DFT results

1. VSe₅ (space group Cmcm, no. 63), 2D slab, 2-layer: r2SCAN+rVV10 calculated electronic band gap 0.0 eV
2. Ti₂V₄Pd₃ (space group Fmm2, no. 42): HSEsol calculated electronic band gap 0.0 eV
3. Ti₃Au₅(110) (space group P4/mmm, no. 123), 7.2 Å thick film: HISS calculated electronic band gap 0.0 eV
4. U2W (space group I4/mmm), (100) surface, 8.5 Å film: HSE06 hybrid DFT calculated electronic band gap 0.0 eV
5. LaIrIn4 (space group Pmma), (001) surface, 14.9 Å film: DFT (PBEsol) calculated electronic band gap 0.0 eV
6. Ti₄TaAl₅(110) (space group P4/mmm, no. 123), 7.9 Å thick film: EV93 calculated electronic band gap 0.0 eV
7. ordered ZnSiAs₁.₅P₀.₅ (space group C2, no. 5): HSE06 hybrid DFT calculated electronic band gap 1.8 eV
8. ordered In₀.₂Ga₀.₈As(100) (space group I4̄m2, no. 119), 6.1 Å thick film: HISS+SOC calculated electronic band gap 0.9 eV; vs experimental value: In0.2Ga0.8As (alloy, F-43m): band gap = 1.13 eV (film, 300 K, direct, epitaxial single crystal on (100) GaAs, n = 1e17 to 1e18 cm-3, electroreflectance)
9. Ba₂CaTaO₆(010) (space group C2/m, no. 12), 8.9 Å thick film: HSE06 hybrid DFT calculated electronic band gap 0.0 eV
10. SrAuSbTe₃(010) (space group P2₁/m, no. 11), 6.6 Å thick film: HSE12 calculated electronic band gap 1.4 eV
11. Au₅Ag₆Ga(001) (space group Immm, no. 71), 17.9 Å thick film: r2SCAN+SOC calculated electronic band gap 0.0 eV
12. GaAlS₃ (space group R3c, no. 161): GW (G0W0@PBE) calculated electronic band gap 2.5 eV
13. Hf₂CSi(112̄0) (space group P6₃/mmc, no. 194), 8.1 Å thick film: r2SCAN meta-GGA calculated electronic band gap 0.0 eV
14. Mn₂NiAl₃ (space group P4/mmm, no. 123): PBEsol+DMFT calculated electronic band gap 0.0 eV
15. Sc₂Au₃In(101̄0) (space group P3̄m1, no. 164), 12.3 Å thick film: HSE06 hybrid DFT calculated electronic band gap 0.0 eV
16. HfIr8 (space group I4/mmm), (100) surface, 8.2 Å film: DFT (PBEsol) calculated electronic band gap 0.0 eV
17. Ga6Se5S (space group Cm), sheet, 2 layers: HSE06+D3(BJ) calculated electronic band gap 2.5 eV
18. IrAsTe(001) (space group P2₁3, no. 198), 9.2 Å thick film: HISS calculated electronic band gap 0.9 eV
19. Mn2FeB2 (space group P4/mbm), (101) surface, 5.1 Å film: HSE06 hybrid DFT calculated electronic band gap 0.0 eV
20. W2Mo3S2Se8 (space group Cm), sheet, 1 layer: HSE06+D3(BJ) calculated electronic band gap 2.0 eV
21. arsenopyrite-type rhodium diphosphide: HSE06 hybrid DFT calculated electronic band gap 0.9 eV; vs experimental value: optical gap = 1.0 eV (300 K, direct, approximate)
22. Pd₂Ni₃ (space group R3̄m, no. 166): r2SCAN+rVV10 calculated electronic band gap 0.0 eV
23. BaPdAs, (11-20) film, about 9 Å thick: HSE06 hybrid DFT calculated electronic band gap 0.0 eV
24. AuAgSb(110) (space group F4̄3m, no. 216), 18.2 Å thick film: HSE06 hybrid DFT calculated electronic band gap 0.0 eV